{"formula": "TaW2Cr4B4", "sg": "I4/mmm", "xc": "a learned potential, on a structure that the potential relaxed and DFT didn't", "MLIP-relaxed volume (no DFT relaxation) [Å3/atom]": 10.51, "MLIP formation energy (MLIP-relaxed structure, no DFT relaxation) [eV atom⁻¹]": -0.281, "ΔE_MLIP vs. competing phases (MLIP-relaxed, not DFT-relaxed) [meV per atom]": 140}